{"formula": "skippenite (Bi2Se2Te)", "case": "biaxially strained by -0.75% in the (0001) plane", "xc": "PET-OMat-S+D3(BJ) (machine-learned potential)", "softest optical mode frequency at q = 0 (negative if unstable) [cm⁻¹]": 43.62}
{"formula": "LiCuSc2S4", "sg": "I-42m", "case": "on the lattice of LiCuSc2Se4", "xc": "HSE12", "softest optical mode frequency at q = 0 (negative if unstable) [cm⁻¹]": 59.03}
{"formula": "tetragonal Rb2CaMgBi2", "sg": "No. 115", "xc": "r2SCAN", "softest optical mode frequency at q = 0 (negative if unstable) [cm⁻¹]": 51.79}
{"formula": "tetragonal Co2NbSi2", "sg": "No. 139", "case": "biaxially strained by +1.6% in the (100) plane", "xc": "PBEsol", "softest optical mode frequency at q = 0 (negative if unstable) [cm⁻¹]": 145.1}
{"formula": "orthorhombic Ti5Te", "sg": "No. 65", "case": "16 GPa", "xc": "PET-OMAD-S (machine-learned potential)", "softest optical mode frequency at q = 0 (negative if unstable) [cm⁻¹]": 101.8}
{"formula": "tetragonal XeF2", "sg": "No. 139", "xc": "rVV10", "softest optical mode frequency at q = 0 (negative if unstable) [cm⁻¹]": 129.6}
{"formula": "4H-SiC", "sg": "P63mc", "xc": "PBEsol", "softest optical mode frequency at q = 0 (negative if unstable) [cm⁻¹]": 187.8, "average lattice thermal conductivity at 300 K [W/mK]": 414.7, "lattice thermal conductivity perpendicular to the c axis at 300 K [W/mK]": 443.3, "κ_ph ∥ c at 300 K [W/mK]": 357.4, "lattice thermal conductivity (κ_xx + κ_yy + κ_zz)/3 at 300 K with one isotope per element [W/mK]": 467.6, "measured": "thermal conductivity = 4.9 W/(cm K) (4H, very high purity, lightly n-type), thermal conductivity = 471 W/(m K) (4H, single crystal, in the basal plane, 300 K, semi-insulating), thermal conductivity = 324 W/(m K) (4H, single crystal, along c, 300 K, semi-insulating)"}
{"formula": "NiAs-type TiSe", "sg": "No. 194", "case": "+2% (11-20) biaxial strain, out-of-plane dimension fixed", "xc": "PBEsol", "softest optical mode frequency at q = 0 (negative if unstable) [cm⁻¹]": 162.7}
{"formula": "trigonal SrMgAu2Ga2", "sg": "No. 164", "xc": "PBEsol", "softest optical mode frequency at q = 0 (negative if unstable) [cm⁻¹]": 56.92}
{"formula": "HfTiGe2O8", "sg": "Cmm2", "xc": "PBEsol", "softest optical mode frequency at q = 0 (negative if unstable) [cm⁻¹]": 66.25, "average lattice thermal conductivity at 300 K [W/mK]": 6.418, "lattice thermal conductivity (κ_xx + κ_yy + κ_zz)/3 at 300 K with one isotope per element [W/mK]": 6.452}
{"formula": "rhombohedral HgZn4SSe4", "sg": "No. 160", "case": "biaxially strained by +0.5% in the (10-10) plane", "xc": "HSE06", "softest optical mode frequency at q = 0 (negative if unstable) [cm⁻¹]": 26.16}
{"formula": "monoclinic AgPbBi", "sg": "No. 12", "xc": "r2SCAN", "remark": "doubtful: the cells may differ in a second way, such as a distortion that only some of them made, so their differences needn't come from the stated change", "softest optical mode frequency at q = 0 (negative if unstable) [cm⁻¹]": 29.38}
{"formula": "Cs2BaCl4", "sg": "I4/mmm", "xc": "PBEsol+D3", "softest optical mode frequency at q = 0 (negative if unstable) [cm⁻¹]": -40.39}
{"formula": "orthorhombic LaYSn2", "sg": "No. 38", "xc": "SevenNet-l3i5 (machine-learned potential)", "softest optical mode frequency at q = 0 (negative if unstable) [cm⁻¹]": 50.37}
{"formula": "tetragonal HfZr3Ag2", "sg": "No. 99", "xc": "HSE06", "softest optical mode frequency at q = 0 (negative if unstable) [cm⁻¹]": 68.72}
{"formula": "tetragonal Ca2CuAl7", "sg": "No. 99", "xc": "PBEsol", "softest optical mode frequency at q = 0 (negative if unstable) [cm⁻¹]": 95.76, "phonon contribution to the basal-plane electrical resistivity at 300 K [μΩ-cm]": 9.155, "c-axis ρ_e-ph at 300 K [μΩ-cm]": 84.31, "electron-phonon coupling parameter": 0.239, "conduction-electron mean free path at 300 K [nm]": 18.25}